First-principles data

PBEsol ΔSCF on r²SCAN+rVV10 geometries run on bare Ge(111), with adatoms and rest atoms (2×2), surface Ge atom (bonded to 4 Ge; 1.4 Å below the surface's top heavy atom; one of 9 alike) (remark: the real surface's full reconstruction is left out; a 3p hole stands in for the 3d one) finished: Ge 3d5/2 core-electron binding energy (CEBE) relative to vacuum after calibration to a single measured line = 33.60 eV, Ge 3d5/2 CLS relative to the substrate component = -0.25 eV